* monoclinic HfO2 [P21/c], interstitial O next to interstitial O, in its lowest form at each charge: DFT-HSE06 (remark: not checked against measurements) V_rel (q = +1, EF = VBM) 8.8 Å^3, relaxation volume of the defect with charge +1, electron chemical potential at the CBM 8.8 Å^3
* GaAs, vacancy-Si pair (V_Ga–Si_Ga), in the most stable geometry along its diffusion pathway: DFT-r2SCAN (remark: this method missed its lab check) V_rel (q = -2, EF = VBM) -18.2 Å^3, relaxation volume of the defect with charge -2, electron chemical potential at the CBM -53.7 Å^3
* alpha-quartz SiO2 [P3221], F on O's site next to a vacancy of O, in its lowest form at each charge: DFT-HSE06 (remark: not checked against measurements) V_rel (q = -1, EF = VBM) -19.9 Å^3, relaxation volume of the defect with charge -1, electron chemical potential at the CBM -36.7 Å^3, slope of defect formation energy vs. (001) biaxial tensile strain, charge state -1, Fermi level at VBM 60 meV/%, dE_f/dε for uniaxial stress ∥ [100] (ε > 0 in tension, q = -1, EF = E_VBM, min. over orientations) 7 meV/%, maximum strain derivative of the defect formation energy over orientations, uniaxial tension along [100], charge state -1, Fermi level at the VBM 61 meV/%
* diamond (C), substitutional Ti, most stable geometry for each charge state: DD-r²SCAN V_rel (q = +1, EF = VBM) 11.3 Å^3, relaxation volume of the defect with charge +1, electron chemical potential at the CBM 12.1 Å^3, lowest (most negative or least positive) strain derivative of the formation energy among defect orientations, (001) biaxial tension, charge state +1, Fermi level at the valence band maximum -591 meV/%, upper bound over defect orientations of the formation energy change per unit tensile biaxial strain in the (001) plane, charge +1, Fermi level at VBM -584 meV/%, dE_f/dε for uniaxial stress ∥ [110] (ε > 0 in tension, q = +1, EF = E_VBM, min. over orientations) -400 meV/%, maximum strain derivative of the defect formation energy over orientations, uniaxial tension along [110], charge state +1, Fermi level at the VBM -185 meV/%
* 4H-SiC [P63mc], Hg on Si's site, in its lowest form at each charge: DD-r²SCAN (remark: not checked against measurements) relaxation volume of the defect with charge 0 11.0 Å^3, strain derivative of the formation energy in charge state 0 under tensile biaxial strain in the (001) plane -218 meV/%, ∂E_form/∂ε for [100] uniaxial loading with free lateral relaxation, tensile strain positive, charge 0 -87 meV/%
* zinc-blende SiGe [F-43m], N on Si's site, an ordered alloy, in its lowest form at each charge: DD-r²SCAN (remark: the same atoms are lower as another defect; not checked against measurements) V_rel (q = -1, EF = VBM) -17.1 Å^3, relaxation volume of the defect with charge -1, electron chemical potential at the CBM -14.4 Å^3, slope of defect formation energy vs. (001) biaxial tensile strain, charge state -1, Fermi level at VBM 120 meV/%, dE_f/dε for uniaxial stress ∥ [110] (ε > 0 in tension, q = -1, EF = E_VBM, min. over orientations) -11 meV/%, maximum strain derivative of the defect formation energy over orientations, uniaxial tension along [110], charge state -1, Fermi level at the VBM 127 meV/%
* NiAl [#221], interstitial C, another low-energy site, C with 2 Al and 4 Ni neighbors, 1.43 Å from the nearest ideal Al lattice position: DFT-r2SCAN (remark: rough, from a coarse k-mesh) relaxation volume 10.8 Å^3
* Rh [Fm-3m], H trapped at a vacancy, H next to 3 Rh: DFT-r2SCAN (remark: rough, from a coarse k-mesh) relaxation volume -3.0 Å^3
* bixbyite In2O3 [Ia-3], S on O's site, in its lowest form at each charge: DFT-r2SCAN (remark: not checked against measurements) V_rel (q = +2, EF = VBM) 15.5 Å^3, relaxation volume of the defect with charge +2, electron chemical potential at the CBM 26.3 Å^3, lowest (most negative or least positive) strain derivative of the formation energy among defect orientations, (001) biaxial tension, charge state +2, Fermi level at the valence band maximum -245 meV/%, upper bound over defect orientations of the formation energy change per unit tensile biaxial strain in the (001) plane, charge +2, Fermi level at VBM -20 meV/%, dE_f/dε for uniaxial stress ∥ [110] (ε > 0 in tension, q = +2, EF = E_VBM, min. over orientations) -104 meV/%, maximum strain derivative of the defect formation energy over orientations, uniaxial tension along [110], charge state +2, Fermi level at the VBM 21 meV/%
* W5Si3 [#140], W-on-Si antisite defect, Si at the 8h position: DFT-r2SCAN ΔV_rel, 192-site supercell 6.4 Å^3, minimum interatomic distance between the defect atom and W 2.55 Å, displacement of the W defect atom from its site center 0.15 Å, Bader charge of the W defect atom 0.00 e
* hcp Co, single vacancy: DFT-PBEsol (remark: the same calculation in RPBE missed its lab check) relaxation volume -3.2 Å^3, slope of the defect formation energy versus biaxial strain in the (001) plane (tensile positive) 78 meV/%, formation energy change per unit tensile strain under [100] uniaxial stress 23 meV/%
* ZnO, vacancy-Na pair (V_O–Na_Zn), most stable geometry for each charge state: DD-r²SCAN (remark: not checked against measurements) V_rel (q = +1, EF = VBM) 13.1 Å^3, relaxation volume of the defect with charge +1, electron chemical potential at the CBM 15.6 Å^3, slope of defect formation energy vs. (001) biaxial tensile strain, charge state +1, Fermi level at VBM -169 meV/%, dE_f/dε for uniaxial stress ∥ [100] (ε > 0 in tension, q = +1, EF = E_VBM, min. over orientations) -49 meV/%, maximum strain derivative of the defect formation energy over orientations, uniaxial tension along [100], charge state +1, Fermi level at the VBM -45 meV/%
* Cu, substitutional Li: DFT-r2SCAN (remark: the same calculation in PBEsol missed its lab check) relaxation volume 0.4 Å^3, slope of the defect formation energy versus biaxial strain in the (111) plane (tensile positive) -5 meV/%, formation energy change per unit tensile strain under [100] uniaxial stress -1 meV/%
* BN [F-43m], interstitial Mg, in the lowest form on its migration path: DFT-PBEsol (remark: not checked against measurements) V_rel (q = +2, EF = VBM) 14.0 Å^3, relaxation volume of the defect with charge +2, electron chemical potential at the CBM 14.9 Å^3
* β-Si3N4 [P63/m], Sb on N's site, in its lowest form at each charge: DFT-HSE06 (remark: not checked against measurements) V_rel (q = +2, EF = VBM) 20.3 Å^3, relaxation volume of the defect with charge +2, electron chemical potential at the CBM 24.7 Å^3, slope of defect formation energy vs. (001) biaxial tensile strain, charge state +2, Fermi level at VBM -848 meV/%, dE_f/dε (uniaxial stress ∥ [100], tensile ε > 0, q = +2, EF = E_VBM) -245 meV/%
* fluorite-type CoSi2 [#225], interstitial O, in the most stable geometry along its diffusion pathway: DFT-r2SCAN (remark: not checked against measurements) relaxation volume 10.2 Å^3